First-principles data

formula  space group  system  functional  remark  quadrupole coupling eQVzz/h of ⁶⁷Zn [MHz]  net spin on the atom (in its Voronoi cell) [electrons]  net s spin on the atom (in its PAW sphere) [electrons]  net p spin on the atom (in its PAW sphere) [electrons]  net d spin on the atom (in its PAW sphere) [electrons]
wurtzite zinc monoxide  P6_3mc, No. 186  substitutional C on the O site, charge +1, spin 3/2, about C3v symmetry, nucleus: Zn with 4 O at 1.97 Å, 3.24 Å from the atom with the most spin  HSE  this charge is never the stable one  -0.68  -0.001  -0.002  -0.002  0.001